DFT (LDA) predicts that ordered Sn0.5Ge0.5 in No. 186 (-0.5% uniaxial deformation along [0001]) has a DOS within ~0.2 eV of EF of 0.045 states/eV per atom.
DFT-PBEsol predicts that VTiSiC3 in P3m1 (at 1.5 GPa) has a DOS within ~0.2 eV of EF of 0.428 states/eV per atom.
r²SCAN+D3(BJ) predicts that Ti2AlN MAX phase ((0001) plane strained biaxially by -0.5%) has a DOS within ~0.2 eV of EF of 0.444 states/eV per atom, a strain energy of 0.765 meV atom⁻¹ and a mean biaxial stress (tension positive) of -1.893 GPa.
DFT (LDA) gives LiCu2Si (lithium copper silicide) in No. 225 (external pressure of 15 GPa) a DOS within ~0.2 eV of EF of 0.196 states/eV per atom and an avg. Fermi velocity vF of 11.37 10⁵ m/s.
WC gives LaPtSi (lanthanum platinum silicide) in No. 109 a DOS within ~0.2 eV of EF of 0.655 states/eV per atom.
LAK predicts that PdAgO2 in Pmmm (+1% biaxial strain in the (001) plane) has a DOS within ~0.2 eV of EF of 0.404 states/eV per atom, an avg. Fermi velocity vF of 3.303 10⁵ m/s, a strain energy of 1.124 meV atom⁻¹ and a mean biaxial stress (tension positive) of 1.538 GPa.
MS-PBEl predicts that ZrIr2As2 (zirconium iridium arsenide) in No. 139 (lattice fixed to that of ZrCo2As2) has a DOS within ~0.2 eV of EF of 0.645 states/eV per atom.
DFT-HSE06 gives GaAl3N3Bi in P3m1 a DOS within ~0.2 eV of EF of 0.096 states/eV per atom.